Calculated properties

Ge2HfTiO6 in No. 160, neutral vacant O site (site 1 of 2), 40-atom cell, from the pure elements / LAK (remark: doubtful: it includes the strain energy of another functional's geometry) / E_f: 5.70 eV
CsSrCl3 in No. 127 / MS1 / mean atomic volume: 36.6 Å^3/atom
D019 MoCo3 in No. 194, substitutional Na impurity at the Co site, 1 in 18 / PBEsol+DMFT / largest lasting magnetic moment of any d shell in the paramagnetic regime: 0.256 μB / max. d-shell μ_inst: 1.779 μB
CaH12O6Cl2 in P321, S substituting for O (3-fold site), 1 in 12 / GGA-PBEsol / energy of substitution: 3.31 eV
NbO2I, substitutional Br impurity at the I site in a sheet, 25% Br / MGGAC (remark: doubtful) / electron affinity: 5.14 eV
TiTaNi2AlSi3 in No. 25 / DFT-LDA / E_f: -0.45 eV atom⁻¹
Cs2AgFeCl6(110) surface in No. 225, 7.1 Å film / r²SCAN (remark: not the ground state) / maximum site-projected spin moment: 3.979 μB
Co2AlSi2 in P-3m1 / r²SCAN+rVV10+SOC / DOS within ~0.4 eV of E_F: 0.320 states/eV per atom
VCu3O6(110) surface in No. 36, 13.2 Å film / HSEsol / ionization potential (IP): 7.70 eV
BaTiRhP2 in I-4m2 / r²SCAN / DOS within ~0.2 eV of E_F: 0.407 states/eV per atom
Ta5Mo2, (0001)-cut slab, about 13 Å thick ({111} on the underlying cubic axes), with W for the outermost Ta / HSE / WF: 4.07 eV
ZrMoSi in No. 62 / r²SCAN / mean atomic volume: 16.9 Å^3/atom